Q: What does r²SCAN+D3(BJ)-ATM give for BiTaS$_4$ in No. 88?
A: The mean electron mass is 0.50 m_e.

Q: What does DFT-r2SCAN give for Ag2Au in I4/mmm (+2% biaxial strain in the (001) plane)?
A: The density of states within about 0.2 eV of the Fermi level is 0.258 states/eV per atom, the mean Fermi velocity is 12.43 10⁵ m/s, the energy relative to the unstrained cell is 2.306 meV/atom and the mean in-plane stress, positive in tension is 0.943 GPa.

Q: What does MS0 give for LaYO$_4$ in No. 1?
A: The volume is 14 Å³/atom.

Q: What does DFT-PBEsol give for Cd$_2$Sb$_2$O$_7$ (cadmium pyroantimonate) in No. 12?
A: The mean electron mass is 0.25 m_e.

Q: What does DFT-r2SCAN give for CdInAlSe$_3$Te in No. 1 (uniaxial [100] strain of +3.6%)?
A: The lowest optical phonon at the zone centre (negative if imaginary) is 55.25 cm⁻¹, the mean electronic relative permittivity is 6.481 and the long-wavelength refractive index (mean over directions) is 2.546.

Q: What does MACE-MPA-0 (machine-learned potential) give for CrNi4 in I4/m (on the lattice of WNi4) (remark: without LO-TO splitting)?
A: The top optical phonon is 211 cm-1.

Q: What does DFT-r2SCAN give for SrIrFeB2 in I-4m2 (remark: without LO-TO splitting)?
A: The top optical phonon is 666 cm-1.

Task: estimate the DFT-HSE06 result for Ta$_5$NbN$_6$ in No. 139.
Answer: energy of formation -0.7 eV/atom

Q: What does DFT-r2SCAN give for TiCoSi in P4/nmm (at 10 GPa)?
A: The volume is 13 Å³/atom.

Task: estimate the PET-OMAD-S (machine-learned potential) result for Ir$_3$In in No. 139.
Answer: volume 15 Å³/atom

Task: estimate the r²SCAN+rVV10 result for CdSn$_2$I$_6$ in No. 12 (remark: without LO-TO splitting).
Answer: top optical phonon 140 cm-1

Task: estimate the DFT-HSE06 result for Na7TaO6 in R3.
Answer: theoretical band gap 4.4 eV

Task: estimate the MACE-MPA-0 (machine-learned potential) result for CdHg2MgTe4 in I-4.
Answer: energy of formation -0.4 eV/atom

Task: estimate the DFT-HSE06 result for ZnHfBi in No. 129.
Answer: energy of formation -0.2 eV/atom

Task: estimate the optB86b-vdW result for TaRhCo$_4$ in No. 216.
Answer: theoretical band gap 0.0 eV

Task: estimate the DFT-PBEsol result for TiTaAgAl in No. 47 (remark: doubtful: it relaxed to a cell whose proportions differ from the given one's by over 8%).
Answer: theoretical band gap 0.0 eV

Task: estimate the DFT-r2SCAN result for WP (tungsten phosphide) in No. 187.
Answer: resistivity times mean free path, ρλ (in the basal plane) 12.35 10⁻¹⁶ Ω m², resistivity times mean free path, ρλ (along c) 8.177 10⁻¹⁶ Ω m² and energy relative to the Pnma structure -31.53 meV/atom

Q: What does DFT-HSE06 give for Ba$_2$AlO$_3$Cl in No. 129?
A: The theoretical band gap is 4.6 eV.

Task: estimate the rMS-RPBEl result for Ga3SbTe2 in P-3m1.
Answer: energy of formation -0.1 eV/atom

Q: What does DFT-PBEsol give for Mg$_4$LaY in No. 216 (-3% equibiaxial strain in (110))?
A: The lowest optical phonon at the zone centre (negative if imaginary) is 67.99 cm⁻¹.

Q: What does DFT-HSE06 give for Mg$_4$LaCd in No. 123 (remark: without LO-TO splitting)?
A: The top optical phonon is 221 cm-1.

Q: What does DFT-r2SCAN give for CaYCuS$_3$ in No. 12?
A: The mean electron mass is 0.41 m_e.

Q: What does DFT-PBEsol give for GaAlO$_3$ in No. 11 (using the ScAlO$_3$ cell parameters)?
A: The lowest optical phonon at the zone centre (negative if imaginary) is 103.0 cm⁻¹.

Task: estimate the r²SCAN+rVV10 result for Fr$_2$Mn$_2$Br$_5$Cl in No. 38 (remark: not the ground state).
Answer: net moment 1.0 μB/atom